Calculated properties

When TaNbC (space group P3m1) (P3m1 order with 10% unlike pairs) is calculated with MACE-MPA-0 (machine-learned potential), the volume is 13.9 Å³ per atom.

When Ga2HfMo2Sc (space group Amm2, #38) is calculated with PET-OMAD-S (machine-learned potential), the volume is 17.1 Å³ per atom.